DFT results

In experiments on KF (Fm-3m), the band gap is 11.0 eV (rock-salt, approximate).
Task: estimate the revTPSS result for KF in Fm-3m.
Answer: calculated band gap 6.66 eV

Task: estimate the r²SCAN result for V_Ge^{0} (site 6 of 11) in Ge11Si in #156 (48-atom supercell) (remark: doubtful: the moment doesn't fit the electron count, so bands are partly filled on this k-mesh).
Answer: net spin magnetic moment per cell 0.667 μ_B and largest atomic spin magnetic moment 0.058 μ_B